Calculated properties

With DFT-r2SCAN, we obtain for Y2AgGa3 in Fmmm a maximum ρλ over the transport axes of 21.2 ×10⁻¹⁶ Ω m².
Calculations on ScMgPt6 in P4/mmm with DFT-r2SCAN yield a maximum ρλ over the transport axes of 9.36 ×10⁻¹⁶ Ω m².
Calculations on YbCr2Si2 in I4/mmm with DFT-r2SCAN yield a maximum ρλ over the transport axes of 27.9 ×10⁻¹⁶ Ω m² and a spin polarization P of the electric current of 40 %.
With r²SCAN+rVV10, we obtain for La6Sb3AsSe2 in C2/m a maximum ρλ over the transport axes of 29.3 ×10⁻¹⁶ Ω m².
Calculations on TiNbGa2 in Amm2 with DFT-r2SCAN yield a maximum ρλ over the transport axes of 14.8 ×10⁻¹⁶ Ω m².
Calculations on MgZrGa in I4/mmm with DFT-r2SCAN yield a maximum ρλ over the transport axes of 49.1 ×10⁻¹⁶ Ω m².
With DFT-r2SCAN, we obtain for Pa3Be2Si4 in C2/m a maximum ρλ over the transport axes of 19.1 ×10⁻¹⁶ Ω m².
With DFT-r2SCAN, we obtain for CaMn2Ga9 in P6/mmm a maximum ρλ over the transport axes of 35.1 ×10⁻¹⁶ Ω m².
With DFT-r2SCAN, we obtain for Fe3Pt4Ga in Pmmm a maximum ρλ over the transport axes of 25.6 ×10⁻¹⁶ Ω m² and a spin polarization P of the electric current of 57 %.
Calculations on SrCuGaAl in R3m with DFT-r2SCAN yield a maximum ρλ over the transport axes of 18.6 ×10⁻¹⁶ Ω m².
With DFT-r2SCAN, we obtain for SrNi4C in P6/mmm a maximum ρλ over the transport axes of 32.6 ×10⁻¹⁶ Ω m².
With DFT-r2SCAN, we obtain for Zr2Au3Al4 in Cmce a maximum ρλ over the transport axes of 64.1 ×10⁻¹⁶ Ω m².
With r²SCAN+rVV10, we obtain for NiAgSb6 in C2/m a maximum ρλ over the transport axes of 23.4 ×10⁻¹⁶ Ω m².
With DFT-r2SCAN, we obtain for BaIr2Ge2 in P21/c a maximum ρλ over the transport axes of 70.9 ×10⁻¹⁶ Ω m².
Calculations on LaPt5 in P6/mmm with DFT-r2SCAN yield a maximum ρλ over the transport axes of 15.1 ×10⁻¹⁶ Ω m².
With DFT-r2SCAN, we obtain for Ca2Au3Zn4Ga in P-4m2 a maximum ρλ over the transport axes of 29.0 ×10⁻¹⁶ Ω m².
Calculations on Sr2MgIr3Sb4 in P-4m2 with DFT-r2SCAN yield a maximum ρλ over the transport axes of 27.4 ×10⁻¹⁶ Ω m².
Calculations on VRhGe in Pnma with DFT-r2SCAN yield a maximum ρλ over the transport axes of 42.6 ×10⁻¹⁶ Ω m².
With DFT-r2SCAN, we obtain for Sr2Pd4GeBi3 in P-4m2 a maximum ρλ over the transport axes of 34.8 ×10⁻¹⁶ Ω m².
With DFT-r2SCAN, we obtain for LaNi3Cu in Imma a maximum ρλ over the transport axes of 32.4 ×10⁻¹⁶ Ω m² and a spin polarization P of the electric current of 14 %.
Calculations on RhPt in Pmmn with DFT-r2SCAN yield a maximum ρλ over the transport axes of 4.50 ×10⁻¹⁶ Ω m² and a spin polarization P of the electric current of 1 %.
Calculations on ScTiAl6 in P4/mmm with DFT-r2SCAN yield a maximum ρλ over the transport axes of 15.8 ×10⁻¹⁶ Ω m².
With DFT-r2SCAN, we obtain for Sc2FeCu in P4/mmm a maximum ρλ over the transport axes of 11.4 ×10⁻¹⁶ Ω m² and a spin polarization P of the electric current of 45 %.
With DFT-r2SCAN, we obtain for Sc3SiSe in P21/m a maximum ρλ over the transport axes of 29.3 ×10⁻¹⁶ Ω m² and a spin polarization P of the electric current of 1 %.
Calculations on Hf2Ru5B2As in P4/mbm with DFT-r2SCAN yield a maximum ρλ over the transport axes of 51.3 ×10⁻¹⁶ Ω m².
With DFT-r2SCAN, we obtain for Ca2RhIr3Ge4 in P-4m2 a maximum ρλ over the transport axes of 60.4 ×10⁻¹⁶ Ω m².
With DFT-r2SCAN, we obtain for TiCoPt in Cmcm a maximum ρλ over the transport axes of 43.9 ×10⁻¹⁶ Ω m².
Calculations on Mn4InGeC2 in P-6m2 with DFT-r2SCAN yield a maximum ρλ over the transport axes of 80.3 ×10⁻¹⁶ Ω m².
Calculations on La8RuIrPt2 in P2/m with DFT-r2SCAN yield a maximum ρλ over the transport axes of 37.3 ×10⁻¹⁶ Ω m².
With DFT-r2SCAN, we obtain for Cu2AsSeS2 in Cmc21 a maximum ρλ over the transport axes of 36.9 ×10⁻¹⁶ Ω m².
With DFT-r2SCAN, we obtain for Pu2Ir3Al in R-3m a maximum ρλ over the transport axes of 21.5 ×10⁻¹⁶ Ω m².
With DFT-r2SCAN, we obtain for La3AlGe in C2/m a maximum ρλ over the transport axes of 78.5 ×10⁻¹⁶ Ω m² and a spin polarization P of the electric current of 53 %.